DFT results

At the r²SCAN level, the (112) surface of Sr2Pd3Sb2As in Immm shows a surface energy of 0.82 J/m2.
At the HSE06 level, CuYAsO in P4/nmm, tetragonal shows a calculated band gap of 0.00 eV.